Computed values

Task: estimate the r²SCAN+rVV10 result for the reaction O-[C3H9Si]* + Hf(NMe2)4 → O-Hf(NMe2)3* + [C3H9Si]NMe2 (Hf(NMe2)4 = tetrakis(dimethylamido)hafnium) at a full inhibitor layer of (dimethylamino)trimethylsilane (bound by SiMe3(NMe2) + H* → SiC3H9* + C2H7N; 0.7 per nm²) on methylated a-SiO2 (SiOCH model) with 2.8 Si-CH3 and 1.4 OH per nm² (1.45 nm² supercell) (remark: not checked against measurements; an unconfirmed saddle; one patch of a glass that a learned potential made; the slab may have a lower form).
Answer: transition-state energy referenced to the reactants at infinite separation 0.51 eV and activation barrier from the adsorbed state 1.37 eV